DFT results

At the r2SCAN meta-GGA level, TiMo2 (Fmmm) shows a plasma frequency of 6.96 eV, a rms Fermi velocity of 5.55 ×10⁵ m/s, a resistivity times mean free path of 6.15 ×10⁻¹⁶ Ω m², a lowest plasma frequency of 6.24 eV, a highest plasma frequency of 7.56 eV and a resistivity times mean free path along best axis of 4.93 ×10⁻¹⁶ Ω m².